First-principles data

| compound | system | method | remark | ⁷³Ge NQCC (eQV_zz/h) [MHz] | Voronoi atomic spin population ρ [electrons] |
|---|---|---|---|---|---|
| tetragonal GeO₂ | substitutional nitrogen on the oxygen site, charge +2, spin 1/2, about C1 symmetry, nucleus: Ge with 5 O at 1.83 to 1.91 Å and 1 N at 2.04 Å, 2.04 Å from the atom with the most spin | PBEsol on HSE06 geometries | this charge is never the stable one | 12.9 | -0.003 |